Computed values

r²SCAN run on K3InI4 [#139], ε_[100] = +2%, uniaxial finished: lattice constant c = 14.13 Å, density = 3.428 g/cm³, mean distance to the nearest neighbour = 3.520 Å, shortest distance from In to its first shell of neighbours = 3.517 Å, longest distance from In to its first shell of neighbours = 3.600 Å, mean transverse strain = -0.201 %
HSE06 run on Ir5Cd [P4/mmm] (remark: without LO-TO splitting) finished: highest zone-center phonon = 210 cm⁻¹
HSE06 run on V5Cu [#65] finished: density of states within about 0.2 eV of the Fermi level = 0.684 states/eV per atom
MGGAC run on Li2BaTiO4 [#121] finished: computed band gap = 5.5 eV
r²SCAN run on Y2ScGaN [P4/mmm] finished: density of states within about 0.2 eV of the Fermi level = 0.440 states/eV per atom, Drude plasma energy (mean over directions) = 3.113 eV, Drude plasma energy (in the basal plane) = 3.136 eV, Drude plasma energy (along c) = 3.068 eV, resistivity times mean free path, ρλ (mean over directions) = 20.99 10⁻¹⁶ Ω m², resistivity times mean free path, ρλ (in the basal plane) = 20.87 10⁻¹⁶ Ω m²
optPBE-vdW run on LaZn2Al2 [#123] finished: formation energy = -0.4 eV per atom
vdW-DF-C09 run on ordered NaAl0.5Ga0.5Se2 [#121] finished: formation energy = -1.0 eV per atom
r²SCAN run on ordered K0.5Rb0.5ClF [#63] finished: volume = 23 Å³ per atom